Computed values

Q: What does DFT (r2SCAN) give for diamond:Te (Fd-3m host, 1.56% Te occupancy of the C sites, 2.8×10²¹ dopants per cm³) (regular array of uncharged dopant atoms, r2SCAN-optimized cell of the undoped host, site point group 3m, spin-orbit effects omitted) (remark: not checked against measurements; another form is close in energy, and other methods may prefer it)?
A: The theoretical band centre of the Te p gap band above the VBM is 3.65 eV, the theoretical Te-p impurity band bottom relative to EV is 3.19 eV, the theoretical upper edge of the Te p gap level relative to the VBM is 3.87 eV, the occupancy of the Te p level in the band gap is 100 % and the Te-projected weight of the Te p-derived gap state is 35 %.